Calculations on La/K co-doped perovskite SrZrO3 (1 La_Sr + 1 K_Sr per 8 f.u.) (most stable configuration found, stress-free, Pm symmetry, pseudocubic setting (a ≤ b ≤ c)) with DFT (PBEsol) (remark: the same calculation in r2SCAN+rVV10 missed its lab check; the cell is polar, so this may be a frozen ferroelectric's response) yield a soft TO mode frequency for E ∥ a of 113 cm⁻¹, a soft phonon frequency for polarization along b of 213 cm⁻¹, a wavenumber of the soft transverse optical phonon polarised along c of 152 cm⁻¹, a soft-mode fraction of the ionic dielectric constant along a of 0.19, a relative weight of the soft mode in the phonon part of the permittivity (E ∥ b) of 0.22 and a soft-mode fraction of the ionic dielectric tensor component ε_ion,cc of 0.11.

With RPBE on r²SCAN geometries, we obtain for the recoil ejection of HfCl2 from the surface of rearranged form of bare monoclinic HfO2(001), then modified (added HCl: 5.7 per nm²) (HfCl2 incl. shared ligands, outward surface-normal kick, 5 Hf-O, 1 Cl-Hf surface bonds, Hf 2.20 Å below the top atom, 1.06 nm² cell, 0 K) (remark: not checked against measurements) a frozen-fragment dissociation energy for loss of neutral HfCl2 of 14.14 eV.

Calculations on an In atom (bonded to 6 O; 3.66 Å from the defect) at an O vacancy (charge 0; the missing O was bonded to 4 Zn; nearest metals Zn at 1.6 Å, Zn at 1.7 Å, Zn at 1.8 Å, Zn at 2.4 Å and Zn at 3.4 Å) in amorphous indium zinc oxide with an atomic In:Zn ratio of 1:2 with r2SCAN meta-GGA (remark: such values missed their lab check, which had only other elements; a learned potential made the glass; the sign means little, as η is near 1) yield a QCC C_Q for In-115 of -224 MHz and an electric-field-gradient (EFG) asymmetry η of 0.96.

Calculations on Pt migration by the interstitial mechanism in TaN (space group P-6m2) with optB86b-vdW on r²SCAN geometries (remark: not checked against measurements) yield a true interstitial energy above the ground-state configuration on a host lattice site of 1.27 eV.

With PBEsol on HSE06 geometries, we obtain for Al on Zr's site next to La on Zr's site in HfZrO4 (space group Pc) (polar orthorhombic phase, Hf and Zr in alternate (001) planes, charge -1, spin 1/2, about C1 symmetry, nucleus: La with 8 O at 2.31 to 2.90 Å, part of the defect, 4.48 Å from the atom with the most spin) (remark: this charge is never the stable one; the isotropic part lacks core polarization) an isotropic HFCC for lanthanum-139 of 61.0 MHz and a b(¹³⁹La) (A∥ = a_iso + 2b) of 26.2 MHz.

With HSE06 hybrid DFT, we obtain for a C-for-N substitution next to a Zn-for-Al substitution in AlN (charge -1, spin 1/2, about C3v symmetry, nucleus: N with 4 Al at 1.88 to 1.92 Å, 2.97 Å from the atom with the most spin, mean of 3 alike) a ¹⁴N principal hyperfine coupling constant (smallest in magnitude) of 4.09 MHz, a principal component of A(¹⁴N) with the second-largest magnitude of 4.15 MHz, a largest-magnitude principal component of the nitrogen-14 hyperfine interaction of 9.77 MHz and a part of the ¹⁴N hyperfine constant a_iso due to core-electron spin polarization of -1.70 MHz.

With r²SCAN ΔSCF on r²SCAN+rVV10 geometries, we obtain for a C atom (in C7H9; bonded to 2 H and 2 C) of the adsorbed product of the step Ru(EtCp)2 → Ru(EtCp)* + EtCp* on bare Ru(0001) (coverage 0.99 per nm²) (remark: its lab check passed, but had no case like this; the product may have lower forms) a C 1s BE (vs. E_F, one-point calibration to experiment) of 285.14 eV.

Calculations on the band of the in-plane vibration of H bonded to three Ir (the lower in wavenumber of 2 such; one mode per cell) at the reacting site before the step OMe* + H* → MeOH (earlier: MeOH dissociates at a bond to H) on bare (111)-oriented Ir (lateral cell size 1.0 nm²) with r²SCAN+rVV10 (remark: such values missed their lab check in r2SCAN+rVV10) yield a harmonic frequency of 656 cm⁻¹ and a harmonic wavenumber after deuteration (H → D) of 464 cm⁻¹.

With rev-vdW-DF2, we obtain for SiH3Cl adsorbed on Si-terminated Mo3Si(110) precovered with 5.9 I per nm² (simulation cell of 1.35 nm² in the surface plane) a total net Bader charge summed over the adsorbate atoms of -0.02 e, a Δφ on adsorption of -0.04 eV and a maximum harmonic vibrational wavenumber of the adsorbate of 2193 cm⁻¹.

Calculations on the reaction H3PO4(aq) + Al(OH)2(OAlCl2(H2O))(H2O)(aq) → P(O)(OH)2(OAlCl2(H2O))(aq) + Al(OH)3(H2O)(aq) (1 M in pure H2O, no dissociation, no explicit solvent waters) with ωB97M-V/C-PCM//B3LYP-D4 (remark: checked against only a few measurements) yield a G(products) − G(reactants) at 25 °C of 12.1 kJ/mol.

With r2SCAN meta-GGA, we obtain for Ti migration by the vacancy mechanism in NiSi2 (space group Fm-3m) (on Ni's site, paired with a vacancy of Ni) (remark: not checked against measurements; an upper bound; activation energies built on it missed their lab check) an activation energy for migration in three dimensions of 2.20 eV and a peak energy of the highest impurity–vacancy exchange step, measured from the most strongly bound impurity–vacancy pair of 2.02 eV.

With HSE06 on r²SCAN geometries, we obtain for an O atom (bonded to 2 Ga and 2 Zn at 1.86 to 2.22 Å) in amorphous gallium zinc oxide with an atomic Ga:Zn ratio of 1:1 (quenched, defect-free, sample ID 7) (remark: such values missed their lab check; a learned potential made the glass) a C_Q (e²qQ/h) of ¹⁷O of -3.10 MHz.

With PBEsol ΔSCF on r²SCAN+rVV10 geometries, we obtain for an O atom (bonded to C, and to Co of the surface; one of 2 alike) of intact adsorbed CoCp(CO)2 on adsorbate-free Co (0001) facet (surface concentration Γ = 1.19 nm⁻²) (remark: its lab check passed, but had no case like this) an O 1s BE (vs. E_F, one-point calibration to experiment) of 530.92 eV.

With optB88-vdW//rev-vdW-DF2, we obtain for the dissociation of adsorbed CH3OH into adsorbed CH3O and H on Cl-precovered Mo(321) (7.2 Cl atoms per nm²) (simulation cell of 1.11 nm² in the surface plane) (remark: not checked against measurements) an energy change of the surface reaction, each species adsorbed on its own of -1.13 eV.

With TASK, we obtain for interstitial H near the interface of amorphous SiO2 on β-Ga2O3(-201) (5.2 Å into the β-Ga2O3 from interface 1, bonded to 1 O at charge +1, bonded to 1 Ga at charge -1) (remark: one site in one model; shallow levels aren't counted; its depth differs with its charge) a ground-state charge q at the p-type limit (E_F = VBM) of β-Ga2O3 of 1 e and a most stable charge state q with Fermi level at the conduction-band minimum of β-Ga2O3 of -1 e.

With LAK on r²SCAN geometries, we obtain for an O atom (bonded to 1 In and 3 Zn; to 2 In and 2 Zn without the defect; 3.66 Å from the defect) at an O vacancy holding one H (charge -1; as H on metal; the missing O was bonded to 3 In; nearest metals In at 1.7 Å, In at 2.3 Å, In at 2.5 Å, In at 3.0 Å and In at 3.0 Å) in amorphous In-Zn oxide (In:Zn = 2:1) (remark: such values missed their lab check; a learned potential made the glass; the structure isn't a minimum in HSE06; it may ionize in a larger cell; metals trap two of the electrons, and in HSE06 such forms are almost never as stable as charge +1) a C_Q (e²qQ/h) of ¹⁷O of 3.71 MHz.

Calculations on an ordered monolayer of the amine C4H11N (R-NH2 → RNH2*, R = butyl) on bare CoSi2(111), ending in a Si-Co-Si trilayer (3.28 molecules per square nanometre, with 2 in the computational cell) with rev-vdW-DF2 (remark: not checked against measurements; not every molecule is bonded to the surface) yield a SAM formation energy per molecule vs the unfunctionalized surface and gas-phase precursor (negative if exothermic) of -1.15 eV and a grafting energy per unit area from the vapour onto the ungrafted surface (negative = favourable) of -3.8 eV/nm².

Calculations on an extra C atom in amorphous Al60Ti40 (in one cell, at the highest saddle of the easiest endless path, with nearby atoms Al 1.94, Ti 2.01, Ti 2.01, Ti 2.07, Al 2.13 Å away) with r2SCAN meta-GGA (remark: a learned potential made the glass) yield a partial charge on carbon from Bader analysis of -2.37 e, an approximate partial atomic volume of carbon of 10.0 Å3, a change in supercell magnetic moment upon C insertion of 0.13 Bohr magnetons and a maximum host-atom displacement (Al atom) of 0.47 Å.

Calculations on the bound I–vacancy pair, with the vacancy on the Si site, in cubic CoSi (space group P213) (7 Co and 6 Si around the iodine atom) with r²SCAN+rVV10 on rescaled r²SCAN geometries (remark: not checked against measurements; the small cell strains the interstitial, raising its energy) yield a binding energy of interstitial iodine to the vacancy excluding ZPE (positive for attraction) of 8.84 eV and a trapping energy of interstitial iodine at the vacancy (positive if trapping is favourable, including r2SCAN zero-point energy) of 8.84 eV.

With HSE06 on r²SCAN geometries, we obtain for an In atom (bonded to 6 O; 2.31 Å from the defect) at an O vacancy holding one H (charge -1; as H on metal; the missing O was bonded to 2 In and 1 Ga; nearest metals In at 2.0 Å, Ga at 2.2 Å, In at 2.3 Å, In at 3.4 Å and Ga at 3.6 Å) in amorphous indium gallium zinc oxide with an atomic ratio of In:Ga:Zn = 3:1:1 (remark: such values missed their lab check, which had only other elements; a learned potential made the glass; metals trap two of the electrons, and in HSE06 such forms are almost never as stable as charge +1; the sign means little, as η is near 1) a QCC C_Q for In-115 of -247 MHz.

Calculations on hexagonal Mg (11-20) (space group P63/mmc) (15.9 Å slab cut with a step profile, in-plane cell lengths 5.14 and 10.99 Å, Mg lying 1.47 Å inward of the outermost atom) with r2SCAN meta-GGA yield a nearest-neighbour Mg-Mg distance of 3.13 Å.

Calculations on the reaction Zr* + 4 F* + 2 CF3COOH(g) → ZrF2(CF3COO)2(g) + 2 HF(g) at the added Zr atom (originally bonded to 6 F) on β-ZrF4(100) with one added ZrF4 unit (1.54 nm² cell) with RPBE//r²SCAN+rVV10 (remark: r2SCAN+rVV10 missed its lab check on which materials etch) yield a total reaction energy per atom removed of 0.71 eV.

With LC-ωPBE-D3(BJ)/SMD//B3LYP-D4, we obtain for H2O2/HCl-mediated oxidation of the Si-Si bond of SiH(OSiH3)(SiH3)-SiH3 (cluster model for native silicon oxide) in water (1 mol dm⁻³ preassociated etchant, 3 further water molecules treated explicitly, oxidation in one elementary step) (remark: this method missed its lab check; the change with temperature is unreliable) a log10 k (Eyring, per bond, k in s⁻¹, 80 °C, 1 M preassociated etchant) of -7.8.

With r²SCAN+rVV10//rev-vdW-DF2, we obtain for the reaction AlH(CH3)2* → Al(CH3)2* + H* on Al-terminated γ-TiAl(110) precovered with 7.3 Br per nm² (1.37 nm² cell) (remark: the same calculation in rev-vdW-DF2 missed its lab check on clean surfaces' barriers; the layer has a lower arrangement that the search missed; the barrier may be too high, as the path starts above the reactants' lowest state; the saddle has no imaginary mode on a rigid slab; the surface itself rearranges; may include a further rebuilding of the surface; the slab's lower magnetic state isn't used; it binds differently on the clean surface) a transition-state energy relative to that on the clean surface, both referenced to the gas phase of 1.04 eV.

With LAK on r²SCAN geometries, we obtain for an In atom (bonded to 6 O; 3.67 Å from the defect) at an O vacancy (charge +2; the missing O was bonded to 4 In; nearest metals In at 2.1 Å, In at 2.2 Å, In at 2.2 Å, In at 2.2 Å and Ga at 3.4 Å) in amorphous indium gallium oxide with an atomic In:Ga ratio of 1:1 (remark: such values missed their lab check, which had only other elements; a learned potential made the glass) a QCC C_Q for In-115 of 199 MHz.

Calculations on the surface reaction TiF4* + SiH3* → TiF3* + SiH3F* on an Si/Ti-terminated (131) slab of the C54 polymorph of TiSi2 (axes a < b < c) with rev-vdW-DF2 (remark: this method puts whole depositions too far uphill) yield an energy change of the surface reaction, each species adsorbed on its own of 0.17 eV.

Calculations on an ordered monolayer of the phosphonic acid C12H11O3P (R-PO(OH)2 → RPO3H* + H*, R = biphenyl-4-yl, H* on a surface anion) on bare rutile TiO2(110) (2.61 molecules per nm², 1 per cell) with r²SCAN+rVV10 on rev-vdW-DF2 geometries (remark: this kind of calculation missed its lab check; sensitive to the slab's thickness; such changes were mostly too negative) yield a coating-induced work function change Δφ from the vacuum level shift under flat-band conditions of -1.23 eV.

With RPBE//rev-vdW-DF2, we obtain for Al(CH3)3Cl_ads + Rh(CO)2_ads → Al(CH3)2Cl_ads + Rh(CH3)(CO)2_ads over Rh(100) (remark: the path may rise further; a lower minimum lies just before the saddle; only an estimate, as no saddle converged; further bonds break past the saddle) an activation barrier with respect to the separately adsorbed reactants of 0.76 eV.

With transition-state theory on HSE06-D3(BJ)//r²SCAN+rVV10 with a CCSD(T) cluster correction, we obtain for the reaction O-H* + O-VCl3* → (O)2VCl2* + HCl (later ligand exchange; following O-H* + VCl4 → O-VCl3* + HCl; the grafted V is bonded to one O and one OH of the surface) on OH-covered a-SiO2 with 4.1 OH nm⁻² (1.45 nm² slab cell) (remark: r2SCAN+rVV10 missed its lab check on barriers; one patch of a glass that a learned potential made) a log10[k(100 °C)/s⁻¹] of 1.7, a log10[k(200 °C)/s⁻¹] of 4.0, a log10[k(300 °C)/s⁻¹] of 5.5 and a log10[k(400 °C)/s⁻¹] of 6.6.

With rev-vdW-DF2, we obtain for adsorbed Al(CH3)2Cl on IrAl(110) (mixed Al/Ir termination, PF3 precoverage 2.9 nm⁻²) (simulation cell of 1.02 nm² in the surface plane) (remark: a bond is so stretched that an adsorbate may be little more than its pieces; it may split as it lands) a total net Bader charge summed over the adsorbate atoms of 0.42 e, a Δφ on adsorption of -0.10 eV and a maximum harmonic vibrational wavenumber of the adsorbate of 3058 cm⁻¹.

With HSE06 hybrid DFT, we obtain for a N-for-P substitution next to an O-for-P substitution in GaP (charge 0, spin 1/2, about Cs symmetry, nucleus: Ga with 4 P at 2.36 Å, 3.89 Å from the atom with the most spin, mean of 2 alike) (remark: the isotropic part lacks core polarization) a ⁶⁹Ga A-tensor eigenvalue of least magnitude of 72.8 MHz, a middle principal value of A(⁶⁹Ga) by magnitude of 74.5 MHz and a ⁶⁹Ga principal hyperfine coupling constant (largest in magnitude) of 87.4 MHz.

Calculations on an Os-for-Mg substitution in MgO (charge +2, spin 1, about D4h symmetry, nucleus: Os with 6 O at 1.98 to 2.05 Å, part of the defect and with the most spin) with r²SCAN on HSE06 geometries (remark: transition-metal guests' couplings missed their lab check; the orbital term is left out, and may be large; the isotropic part lacks core polarization; in a test radical the isotropic part was over 25% off the all-electron value) yield an axial part b of the ¹⁸⁹Os hyperfine interaction (A∥ = a_iso + 2b) of 38.3 MHz.